Crystal & Symmetry & Case & Theory & Result & measured \\
\hline
GeS & - & sheet & HSE06 & IP 5.60 eV & - \\
B2 cobalt monoaluminide & Pm$\bar{3}$m & - & r2SCAN & V/N 11.3 Å³/atom & - \\
(001)-oriented rock-salt hafnium(III) nitride surface & - & 11.3 Å film & PBE & work function φ 2.23 eV & HfN (Fm-3m): work function 3.7 eV \\
BaSrCu$_{4}$O$_{4}$ & I$\bar{4}$m2 & - & PBEsol & m$_{e}$* 0.36 m0 & - \\